Calculated properties

formula & space group & case & theory & remark & result \\
\hline
a-In-Zn-O (cation ratio In:Zn = 1:2) & - & O atom (neighbours Zn at 1.88 Å (which has 4 O), In at 2.10 Å (5 O), In at 2.13 Å (5 O)), defect-free, quenched sample 4 & HSE06 ΔSCF on r²SCAN geometries & not checked against measurements; a learned potential made the glass & ΔE$_{B}$(O 1s) with respect to the pristine-film O average 0.09 eV \\
clean (10$\bar{1}$0)-oriented AlN surface & - & N atom (in C2H6N; bonded to 2 C, and to Al of the surface) of reacted HfCp(NMe2)3 (split into C9H17HfN2 (on Al and N) and C2H6N (on Al)), coverage 0.59 per nm² & r²SCAN ΔSCF on r²SCAN+rVV10 geometries & its lab check passed, but had no case like this; other products may be lower & N 1s binding energy (referenced to the vacuum level of the adsorbate-free surface, calibrated to one measured line) 402.27 eV; N 1s binding energy shift relative to the substrate peak 1.16 eV; initial-state contribution to the N 1s core-level shift relative to the substrate peak 0.45 eV; N 1s core-level shift from the substrate line (final-state part only) 0.71 eV \\
amorphous In-Ga-Zn-O (In:Ga:Zn = 2:1:1) & - & O atom (neighbours Ga at 1.96 Å (which has 5 O), Zn at 1.98 Å (4 O), Zn at 2.13 Å (5 O), In at 2.14 Å (6 O); 2.62 Å from the defect) at interstitial H (charge -1; as H on metal; nearest metals Ga at 1.6 Å, In at 2.6 Å, Ga at 2.7 Å, Zn at 2.7 Å and Ga at 2.8 Å) & LAK ΔSCF on r²SCAN geometries & not checked against measurements; a learned potential made the glass; usually not the lowest form at this charge; without the cell's charged background, about 0.2 eV higher per unit of positive charge & ΔE$_{B}$(O 1s) with respect to the pristine-film O average -0.48 eV \\
bare ($\bar{1}$11) surface of monoclinic HfO$_{2}$ & - & surface Hf atom (bonded to 6 O, and to Cl of the adsorbate; 1.3 Å below the adsorbate-free surface's top heavy atom; one of 4 alike) beside reacted GeCl4 (split into Cl3Ge (on Hf and O) and Cl (on Hf)), coverage 0.76 per nm² & HSE06 ΔSCF on r²SCAN+rVV10 geometries & its lab check passed, but had no case like this; its calibration, in a metal, may not carry over; other products may be lower; less sure for a transition metal in a compound & Hf 4f7/2 binding energy (referenced to the vacuum level of the adsorbate-free surface, calibrated to one measured line) 21.66 eV \\
CH$_{2}$C(O)CC(CH)O adsorbed on O-precovered Ir(211) with 3.7 O atoms per nm² & - & 1.09 nm² cell & RPBE//rev-vdW-DF2 & the same calculation in rev-vdW-DF2 missed its lab check on clean surfaces & formation energy (gas-phase references: CH$_{4}$, H$_{2}$O, H$_{2}$) 9.17 eV; change in adsorbate binding energy from the clean surface (positive = weakened, negative = strengthened) 1.69 eV \\
gaseous WH3(O)Cl & - & - & ωB97X-D3(BJ) & - & permanent dipole moment 1.35 D \\
α-quartz SiO$_{2}$(0001), geminal silanol density 9.7 nm⁻², OH-to-Cl conversion 9.7 nm⁻² & - & recoil ejection of OSiCl3 from the surface, kick along the outward normal to the group OSiCl3 as a whole, which has 1 O-Si bond to the surface and whose O lies 2.95 Å below the highest atom, 1.44 nm² cell at 0 K, one trajectory after a recoil of 21.11 eV & r²SCAN molecular dynamics & - & normal kinetic energy of OSiCl$_{3}$ at 100.59 fs 3.92 eV; normal kinetic energy of OSiCl$_{3}$ at 122.88 fs 3.79 eV; normal kinetic energy of OSiCl$_{3}$ at 145.61 fs 3.79 eV \\
amorphous In-Ga oxide (In:Ga = 1:1) & - & O atom (bonded to 4 In; 3.01 Å from the defect) at an O vacancy holding two H (charge +2; as one H on metal and a hydroxyl; the missing O was bonded to 2 In and 1 Ga; nearest metals Ga at 1.8 Å, In at 2.3 Å, In at 2.9 Å, In at 3.7 Å and Ga at 3.7 Å) & r2SCAN & such values missed their lab check; a learned potential made the glass & oxygen-17 quadrupolar coupling C_Q -2.06 MHz; η (EFG) 0.17 \\
ferroelectric Pca2_1 Hf$_{0.5}$Zr$_{0.5}$O$_{2}$(001) film sandwiched between O-terminated IrO$_{2}$(100) electrodes under short-circuit conditions & - & 8 cation planes thick, ordered alloy, rutile IrO2 strained to fit the film, abrupt single-domain model, polarization counted from cubic fluorite, with 1/2 O removed for each outermost cation at its top interface, polarized away from the top interface & r²SCAN+rVV10 & not checked against measurements & normalized out-of-plane polarization P/P$_{bulk}$ in the middle of the film 83 % \\
gaseous As(NCO)3 & - & name: tris(isocyanato)arsine & binary-encounter-Bethe (BEB) theory on Hartree-Fock orbitals with an ωB97M-V threshold & this method missed its lab check & total electron-impact ionization cross section at the peak 14.2 Å² \\
hydroxylated Al$_{2}$O$_{3}$(0001) of the α phase, with 15.3 bridging OH groups per nm² & - & reaction O-AlMe(OiPr)* + N2O → O-Al(OMe)(OiPr)* + N2 (oxidant's insertion; following O-H* + AlMe2(OiPr) → O-AlMe(OiPr)* + CH4; the grafted Al is bonded to one O and one OH of the surface), 1.37 nm² cell & HSE06-D3(BJ)//r²SCAN+rVV10 & - & theoretical gap between the highest occupied and lowest unoccupied levels of the unreacted thin slab (surface states included) 5.50 eV; E$_{HOMO}$ − E$_{vac}$ of the slab before the reaction step -6.43 eV; slab LUMO energy relative to vacuum before the reaction step -0.92 eV; theoretical energy gap of the thin slab including surface states at the reaction's saddle point 2.90 eV; theoretical post-reaction bandgap of the thin slab with surface states included and any volatile product desorbed 5.65 eV; vacuum-aligned highest occupied eigenvalue of the slab in the final state without any gas-phase product -6.61 eV \\
zinc-blende GaAs & #216 & Ga-on-As antisite (Ga$_{\mathrm{As}}$), in its lowest form at each charge & HSE06 & the spin is unsure & defect level E(0/-1) − E$_{v}$, hydrostatic strain with ΔV/V₀ = -1.5% 0.446 eV; defect level E(0/-1) − E$_{v}$, hydrostatic strain with ΔV/V₀ = +1.5% 0.490 eV; ε(0/-1) − E$_{VBM}$ at +2% (001) biaxial strain, lowest-energy orientation 0.342 eV; (0/-1) charge transition level above the VBM at -1% strain under uniaxial stress along [110], most favorable defect orientation 0.404 eV; (0/-1) charge transition level above the VBM at +1% strain under uniaxial stress along [110], most favorable defect orientation 0.448 eV \\
amorphous InGaZnO$_{4}$ with a surface OH density of 6.9 nm⁻² & - & C atom (in C3H7AlO; bonded to 3 H and C; one of 2 alike) of the adsorbed product of the step O-H* + O-AlMe(OiPr)* → (O)2Al(OiPr)* + CH4 (earlier: AlMe2(OiPr) monomer binds at O-H and loses Me as CH4), coverage 0.86 per nm² & PBEsol ΔSCF on r²SCAN+rVV10 geometries & not checked against measurements; one small patch, and a learned potential made the glass; the surface is metastable, as it has a lower form; the product may have lower forms & C 1s core-level shift with respect to C bound to 3 H and one C in gas-phase dimethylaluminum isopropoxide (DMAI) -0.69 eV \\
gas-phase dissociative ionization e⁻ + Ti(NHMe)(NMe2)3 → Ti(NMe2)3⁺ + NHMe + 2 e⁻ & - & - & B2GP-PLYP-D3(BJ)//ωB97X-D3(BJ) & not checked against measurements & 0 K thermochemical threshold energy 9.09 eV \\
a-Ga-Zn-O (cation ratio Ga:Zn = 5:1) & - & O atom (neighbours Ga at 1.78 Å (which has 4 O), Ga at 1.79 Å (5 O); 2.93 Å from the defect) at an O vacancy (charge 0; the missing O was bonded to 3 Ga; nearest metals Ga at 1.4 Å, Ga at 1.5 Å, Ga at 2.1 Å, Ga at 3.2 Å and Ga at 3.3 Å), 1 eV broadening, energy scale calibrated to ZnO's measured peak & LAK with a full core hole on r²SCAN geometries & not checked against measurements; a learned potential made the glass & peak absorption cross section at the oxygen K edge (1st peak out of 3) 0.93 Mb; cross section at the 2nd of 3 maxima in the O K-edge NEXAFS 0.77 Mb; absolute height of the 3rd of 3 oxygen K-edge absorption peaks 0.43 Mb \\
Al_Ru substitutional defect at the coincidence-site interface of RuAl(110) and cubic (3C) SiC(111) with Si termination & - & one antisite atom per 1.64 nm², matched at 13:20 surface cells, rotated by 16.1°, SiC strained by 0.8% and -1.3% & RPBE & not checked against measurements; an idealized interface, with no sites tried inside the SiC & lowest segregation energy, referenced to a substitutional site in bulk RuAl (negative values favour segregation) -0.37 eV \\
cleavage of the Si–H bond in the Si(OSiH$_{3}$)(SiH$_{3}$)$_{2}$–H cluster model of native silicon oxide by HF$_{2}$⁻ in aqueous solution & - & 3 further explicit waters, etchant at 1 mol/L, associative path & ωB97M-V/C-PCM//B3LYP-D4 & this method missed its lab check & Gibbs free energy barrier at 25 °C (largest rise from the reactants or any preceding minimum) 72.1 kJ/mol; log10(k$_{Eyring}$/s⁻¹) per bond at 25 °C with 1 mol/L etchant 0.2 \\
bulk AlAs (F-43m) in which 1.56% of the aluminum sites are occupied by silicon (impurity density 3.4×10²⁰ cm⁻³) & - & periodic array of neutral dopants, at the undoped r2SCAN lattice, no spin-orbit coupling & HSE06 on r²SCAN geometries & not checked against measurements & penetration of the Fermi level into the conduction band of the impurity-free host with as many electrons in a uniform positive background 0.228 eV \\
supported Pt_5 cluster on W(110) with a half-monolayer (2×1) adlayer of O in 3-fold hollows & - & lowest form found, unreacted with the surface & RPBE & the same calculation in r2SCAN+rVV10 missed its lab check; a larger cell may hold a lower, longer shape; rests on an intact structure that is metastable against reacting with the surface & energy gain per atom on clustering of isolated adatoms (positive if clustering is favourable) -0.45 eV; energy to remove one atom from the cluster as an isolated adatom -1.20 eV; formation energy per atom with respect to bulk metal 0.57 eV; E$_{b}$/n relative to isolated gas-phase atoms (positive = bound) 4.26 eV; E_3 + E_2 − E$_{N}$ (adsorbed clusters, N the total number of atoms) -2.68 eV \\
OH-terminated Si(111) face (OH:Si = 1:1 in the top layer) after 2.6 OH per nm² are replaced by F & - & reaction OH(surface) + 1/2 F2(g) → F(surface) + 1/2 O2(g) + 1/2 H2(g), 1.15 nm² cell & RPBE//r²SCAN+rVV10 & r2SCAN+rVV10 missed its lab check on metals & mean ΔE$_{rxn}$ from zero up to this coverage -0.72 eV \\
zinc-blende GaP & F-43m & Si on Ga's site next to a vacancy of Ga, in its lowest form at each charge & HSE06 & the spin is unsure; not checked against measurements & ΔE$_{f}$ (q = 0) at a hydrostatic volume change ΔV/V$_{0}$ = -1.5% -118 meV; ΔE$_{f}$ (q = 0) at a hydrostatic volume change ΔV/V$_{0}$ = +1.5% 92 meV; change in defect formation energy at -2% biaxial strain in the (001) plane, most favorable orientation, charge state 0 -308 meV; change in defect formation energy at +2% biaxial strain in the (001) plane, most favorable orientation, charge state 0 31 meV; change in defect formation energy at -1% strain under uniaxial stress along [110] for charge state 0, most favorable orientation -74 meV; change in defect formation energy at +1% strain under uniaxial stress along [110] for charge state 0, most favorable orientation -15 meV \\
thermal ALD of Co on Co(0001) from Co(Me-amd)2, then Zn(C$_{2}$H$_{5}$)$_{2}$ & - & doses: 10 Pa for 2 s then 100 Pa for 10 s, with 5 s purges, Me-amd: N,N'-dimethylacetamidinate & a mean-field microkinetic model on optB88-vdW//rev-vdW-DF2 (worse than guessing on published processes) & this model missed its lab check; the model has no sink for the precursor's carbon, so any that stays limits growth; saturation is unsure, as dense layers rebuild the surface; no growth of Co, with solid C favoured; that may be false, as this functional puts deposition too far uphill & net number of Co atoms deposited per unit area per cycle at 200 °C 0.00 atoms/nm²; net number of Co atoms deposited per unit area per cycle at 300 °C 0.11 atoms/nm²; net number of Co atoms deposited per unit area per cycle at 400 °C 0.077 atoms/nm² \\
rutile-type TiO$_{2}$ with 2 substitutional In on the Ti sublattice and 1 vacancy on the O sublattice per 16-formula-unit cell & - & lowest arrangement found, stress-free, space group P1, the ideal rutile cell's axes a ≤ b & PBEsol on r²SCAN+rVV10 geometries & not checked against measurements; the rutile cell can't hold a distortion that may lower it & mean Born dynamical charge of oxygen in the a direction -2.78 e; mean oxygen dynamical effective charge along the b axis -2.78 e; average dynamical effective charge of oxygen in the c direction -3.36 e \\
amorphous In-Ga-Zn-O (In:Ga:Zn = 3:1:1) & - & In atom (bonded to 5 O; to 6 O without the defect; 2.61 Å from the defect) at an O vacancy (charge 0; the missing O was bonded to 4 In; nearest metals In at 1.9 Å, In at 2.3 Å, In at 2.6 Å, In at 2.6 Å and In at 2.8 Å) & LAK on r²SCAN geometries & such values missed their lab check, which had only other elements; a learned potential made the glass; it may ionize in a larger cell & ¹¹⁵In quadrupole coupling C_Q (eQV_zz/h) 179 MHz \\
an O vacancy with added H near the interface of monoclinic HfO2(001) on amorphous SiO2 & - & 2.0 Å into the amorphous SiO2 from interface 1 & HISS & one site in one model; a metastable level in HSE06; includes a wider rearrangement of the stack; the same calculation in HSE06 missed its lab check & thermodynamic transition level ε(0/-1) referenced to the valence band maximum of monoclinic HfO$_{2}$ 4.37 eV \\
reaction AlCpCl2* → AlCpCl* + Cl* on Al/Cu-terminated η2-CuAl(001) (axes b < c < a) & - & - & optB88-vdW//rev-vdW-DF2 & the same calculation in rev-vdW-DF2 missed its lab check; the top lies below the separated reactants or products & reaction barrier measured from the adsorbed reactant 0.31 eV; TS energy vs. gas-phase reactant -2.09 eV \\
the gas-phase oxidative addition Rh(C2H4)2(acac) + CH4 → RhH(C2H4)2(acac)(CH3) & - & acac: acetylacetonate & ωB97X-D3(BJ) & a species has a lower, rearranged form & S(products) − S(reactants) at 298 K and 1 bar -119.6 J/(mol K); zero-point energy correction to the reaction enthalpy 1.5 kJ/mol \\
monoclinic ordered In$_{0.125}$Al$_{0.875}$N & #8 & substitutional Re on the In site (Re$_{\mathrm{In}}$), an ordered alloy & HSE06 & spin-orbit coupling matters here, and is left out; less sure for a partly filled d or f shell; the host's gap may be too narrow & triple donor level (3+/2+) above E$_{v}$ 0.61 eV; triple donor level (3+/2+) below E$_{c}$ 3.93 eV; double donor level (2+/+) above E$_{v}$ 2.33 eV; double donor level (2+/+) below E$_{c}$ 2.21 eV; donor level (+/0) above E$_{v}$ 3.23 eV; donor level (+/0) below E$_{c}$ 1.31 eV \\
a-In-Ga-O (cation ratio In:Ga = 3:1) & - & O atom (bonded to 4 In; 3.87 Å from the defect) at interstitial H (charge -1; as H on metal; nearest metals In at 2.0 Å, In at 2.1 Å, In at 2.1 Å, In at 2.4 Å and In at 4.0 Å) & LAK on r²SCAN geometries & such values missed their lab check; a learned potential made the glass; usually not the lowest form at this charge & oxygen-17 quadrupolar coupling C_Q 1.48 MHz \\
monoclinic ZrO$_{2}$ & #14 & substitutional Cl on the O site complexed with substitutional Ga on the Zr site (Cl$_{\mathrm{O}}$–Ga$_{\mathrm{Zr}}$), charge +1, spin 1/2, on the O site with 3 Zr at a mean 2.09 Å, about C1 symmetry, nucleus: O with 2 Zr at 2.05 to 2.11 Å and 1 O at 2.26 Å, with the most spin & r²SCAN on HSE06 geometries & this charge is never the stable one & electric quadrupole interaction constant eQV_zz/h of O-17 -10.1 MHz; net unpaired spin inside the atomic Voronoi polyhedron 0.593 electrons \\
Pd at the Σ7 (21-30)[0001] symmetric tilt grain boundary in hcp Ru & - & substituting on the most compressed Ru site, one solute atom per 0.61 nm² & r2SCAN & this method missed its lab check & energy of the segregated solute minus that of the solute on a substitutional site in bulk Ru -0.03 eV \\
SiC & F-43m & Si vacancy at the C core of the Lomer edge dislocation, Burgers vector 1/2⟨110⟩, line along ⟨110⟩, glide plane (001), core structure: 5/7 ring, one defect per 12.3 Å of line & HSE06 on r²SCAN geometries & the same calculation in r2SCAN missed its lab check in Si; the crystal between the cell's cores is strongly sheared; a neighbour fills the vacancy at the core or in the bulk & defect–dislocation binding energy at midgap E$_{F}$, q = +1 at the core and q = +2 in the bulk, positive for attraction 2.60 eV; defect–dislocation interaction energy at defect charge q = +2, with attraction counted as positive 1.81 eV; defect–dislocation interaction energy at defect charge q = +1, with attraction counted as positive 2.92 eV \\